Simulation summary

[r2SCAN+rVV10] α-cristobalite SiO2(101) surface with 4.9 single silanol groups/nm², reaction O-H* + AlMe2(OiPr) → O-AlMe2* + iPrOH (first ligand exchange), periodic cell with a 1.63 nm² cross section: ε_HOMO of the product slab relative to the vacuum level after removal of any volatile product = -6.50 eV, post-reaction slab LUMO (vs. vacuum, any volatile product removed) = -1.65 eV, Δμ_z per cell (z outward, surface after the step minus surface before, any gaseous product removed) = 0.00 e Å
[r2SCAN+rVV10] otherwise hydrogen-terminated Si(110) surface, reaction Si2Cl6(g) → SiCl3* + SiCl3* (dissociative adsorption) at two bonded surface atoms (bare Si and bare Si), periodic cell with a 1.25 nm² cross section (remark: its k-points omit Γ, so the gap may be too wide): highest occupied orbital energy E_HOMO of the unreacted slab (vacuum level at zero) = -5.14 eV, E_LUMO of the slab vs. vacuum (before the step) = -4.16 eV, ε_HOMO of the product slab relative to the vacuum level after removal of any volatile product = -5.80 eV, post-reaction slab LUMO (vs. vacuum, any volatile product removed) = -3.76 eV
[HSE06//r2SCAN+rVV10] hydroxyl-terminated monoclinic-phase HfO2(001) carrying 7.6 bridging OH groups per nm², after 5.7 OH groups per nm² were each replaced by one Cl, lateral cell area of 1.05 nm²: vacuum-referenced valence-band maximum (VBM) of the slab = -8.41 eV, vacuum-aligned CBM energy of the slab = -3.35 eV
[r2SCAN+rVV10] NH2/NH-terminated β-Si3N4(0001) (6.0 NH2/nm², 6.0 NH/nm²), etch step (*N)2(*NH)Sn(NH2) + HF(g) → (*N)2(*NH)SnF + NH3(g) (HF replacing NH2; Sn in place of the reacting Si atom), periodic slab with a lateral area of 1.50 nm²: slab valence band maximum (VBM) including surface states, relative to vacuum, before reaction = -4.24 eV, energy of the lowest unoccupied state of the initial slab, referenced to vacuum = -0.70 eV, position of the slab's highest occupied electronic level after the step and loss of any gaseous product (vacuum level set to zero) = -4.55 eV, E_LUMO of the reacted slab (E_vac = 0, any gas product removed) = -0.93 eV
[r2SCAN+rVV10] partially I-substituted Ge(111):H (one H per top Ge atom, 7.2 H nm⁻² exchanged for I), lateral cell area of 1.25 nm² (remark: this method missed its lab check on level shifts): vacuum-referenced valence-band maximum (VBM) of the slab = -4.92 eV, vacuum-aligned CBM energy of the slab = -4.49 eV